DFT results

| compound | space group | case | functional | remark | result |
|---|---|---|---|---|---|
| α-aluminum oxide | R-3c | Pd incorporated on the Al sublattice, total magnetic moment 0 μB for q = +1 and 1 μB for q = 0 | HISS | such values missed their lab check | vertical PL energy, conduction band electron captured by the defect at q = +1 4.63 eV; vertical optical ionization energy, electron to the conduction band, initial charge state 0 7.58 eV; E_em^vert (h⁺ capture, initial q = 0) 1.87 eV; vertical photoionization energy for hole emission from charge state +1 4.82 eV |
| the gas-phase dissociation GeH2(OH) → GeH(OH) + H | - | - | ωB97M-V//ωB97X-D3(BJ) | not checked against measurements | dissociation energy at 0 K 1.73 eV |